PdZrMoSe6 [Cm], sheet, 1 layer / HSE06+D3(BJ) / calculated bandgap: 0.00 eV
AuAg5Zn6 [Cmmm], (010) surface, 13.1 Å film / PBEsol / near-Fermi-level density of states (DOS, window half-width ≈ 0.2 eV): 0.306 states/eV per atom
Sr2ZnTeO6 [C2/m], N substituting for O (5-fold site), 1 in 24 / r²SCAN / total spin magnetic moment of the cell: 1 Bohr magnetons / maximum site-projected spin moment: 0.683 Bohr magnetons
ilmenite-type zinc metatitanate, vanadium at the Zn position, 1 in every 14 substituted / DD-r²SCANH / calculated largest eigenvalue gap in the neighborhood of the Fermi level: 2.960 eV / calculated HOMO-LUMO gap: 2.070 eV / total spin magnetic moment of the cell: 3 Bohr magnetons / maximum site-projected spin moment: 2.264 Bohr magnetons [experiment: undoped ZnTiO3 (R-3): band gap 3.1 eV]
Fe$_4$RuZr$_5$ [P4/mmm] / MACE-MPA-0 (machine-learned potential) / lowest Γ-point phonon frequency excluding acoustic modes (imaginary reported as negative): 41.80 cm-1
Au$_2$CaIn$_2$, (100) film, film thickness ~9 Å, plane indexed on the ordered lattice, Si replacing the outermost In atoms / r²SCAN / near-Fermi-level density of states (DOS, window half-width ≈ 0.2 eV): 0.432 states/eV per atom
Si$_6$TiV$_2$ [C222] / PBEsol / calculated bandgap: 0.00 eV
BaBiPt [P$\bar{6}$m2], point defect $\mathrm{V_{Pt}}$[0], simulation box of 24 atoms / r²SCAN / average outward breathing displacement of the defect's nearest neighbours: -0.001 Å / maximum change in position of a host atom: 0.042 Å
Ca$_2$NF (calcium nitride fluoride) [Fd$\bar{3}$m], (001) surface plane, 9.9 Å thick / PBEsol+D3(BJ) / ionization energy: 2.33 eV
CaF2-type nickel disilicide, point defect $\mathrm{Ir_{Si}}$, 1 in every 16 substituted / r²SCAN / a-axis length: 5.392 Å / average distance from the dopant site to its 4 nearest neighbors: 2.489 Å / lattice volume change on a per-atom basis: 0.167 %
CaPbSr [Pnma], point defect $\mathrm{Ga_{Pb}}$, 1 in every 8 substituted / PET-OMat-S+D3(BJ) (machine-learned potential) / substitution energy: 0.97 eV
ordered Cd$_{0.25}$Hg$_{0.25}$Zn$_{0.5}$Se [Pm], point defect $\mathrm{V_{Se}}$[0] (next to 2 Cd, 1 Hg and 1 Zn), simulation box of 32 atoms / HSE06 / calculated largest eigenvalue gap in the neighborhood of the Fermi level: 1.945 eV / calculated HOMO-LUMO gap: 1.945 eV